Computed values

crystal, space group, system, functional, remark, result
SrCuCrS3, P2_1/m, "point defect F_{S} (next to 3 Cr), dopant: F, 8.33%", PBEsol, -, net spin moment of the cell 12.96 μB; largest spin moment on one atom 2.944 μB
Ba3LaRu2O9, P63/mmc, "neutral Ru-on-Ba antisite (9-fold site), 30-atom cell", HLE17, -, net spin moment of the cell 7.968 μB; largest spin moment on one atom 1.877 μB
Na2H4NiSe2O10, P-1, "point defect Nb_{Se}, 1 out of 4", r²SCAN, -, net spin moment of the cell 3 μB; largest spin moment on one atom 1.696 μB
Cs2InCrBr6, Fm-3m, "neutral Br vacancy, 30-atom cell", r²SCAN, not the ground state, net spin moment of the cell 10 μB; largest spin moment on one atom 3.663 μB
IOF3, P212121, "Sn substituting for I, 12.5% Sn", TASK, -, net spin moment of the cell 1 μB; largest spin moment on one atom 0.230 μB
ordered Hf0.8Zr0.2S0.2Se1.8, P3m1, "point defect v_{Hf}⁰ (site 1 of 4), 45-site supercell", LDA, doubtful, net spin moment of the cell 0.034 μB
PtN2, Pa-3, "W substituting for Pt, 1 in 8", LDA, -, net spin moment of the cell 2 μB; largest spin moment on one atom 1.378 μB
SrMnBi2, C2, "neutral Mn vacancy (site 1 of 2), 32-atom cell", HISS, doubtful, net spin moment of the cell 5 μB
wurtzite gallium arsenide, P6_3mc, "point defect Ta_{Ga}, 1 out of 24", r2SCAN+D3(BJ)-ATM, -, net spin moment of the cell 2 μB; largest spin moment on one atom 1.049 μB
Ca3UO6, R-3, "Cu substituting for Ca, 1 in 12", r²SCAN, -, net spin moment of the cell 1 μB; largest spin moment on one atom 0.633 μB
Cu4CrSe4, I-42m, "point defect W_{Cr}, 1 out of 4", HSE06, -, net spin moment of the cell 8 μB; largest spin moment on one atom 3.246 μB
zinc gallium selenide, P-42m, "point defect Ge_{Ga}, 1 out of 8", HSE06, doubtful, net spin moment of the cell 0.500 μB; largest spin moment on one atom 0.081 μB
cubic chromium nitride, -, "point defect Ga_{Cr}, 1 out of 16", optB86b-vdW, not the ground state; doubtful, net spin moment of the cell 29.62 μB
KH4MnO2Cl3, P-1, "point defect v_{K}⁰, 44-site supercell", r²SCAN, -, net spin moment of the cell 19 μB; largest spin moment on one atom 4.287 μB
Pt7Ni, Fm-3m, "neutral B interstitial, 32-atom cell", TM, doubtful, net spin moment of the cell 6.349 μB
magnesium orthosilicate, P-3m1, "point defect Be_{Si}, 1 out of 6", r2SCAN+D3(BJ), -, net spin moment of the cell 2 μB; largest spin moment on one atom 0.465 μB